Q: What does mBEEF give for CaSc2Pt3 in P4/mmm (uniaxial strain ∥ [001]: +3%, transverse dimensions constant)?
A: The calculated band gap is 0.00 eV.

Q: What does HSE06+D3 give for C9H9NO2 in P-1?
A: The distance from N to its farthest first-shell neighbor is 1.024 Å.